{"formula": "MoO(PhEt) adsorbed on Mo(111)", "case": "PhEt: ethylbenzene", "xc": "optB88-vdW//rev-vdW-DF2", "remark": "the same calculation in rev-vdW-DF2 missed its lab check", "formation energy (against Mo(s), CH4(g), H2O(g) and H2(g)) [eV]": 3.85}
{"formula": "adsorbed CH2NC(CH3)NC on Ru(10-15)", "xc": "r2SCAN+rVV10//rev-vdW-DF2", "remark": "the same calculation in rev-vdW-DF2 missed its lab check", "formation energy (against CH4(g), NH3(g) and H2(g)) [eV]": 3.93}